Cu₂NiAl (space group #225), constrained to the Cu₂NiSn lattice by PBEsol => mean distance to the nearest neighbour 2.590 Å, mean distance from the Al site to its 8 nearest neighbours 2.590 Å
K3PtO2 (space group P42/mnm), on the lattice of Rb3PtO2 by PBE => mean distance to the nearest neighbour 2.416 Å, mean distance from the K site to its first shell of neighbours 2.918 Å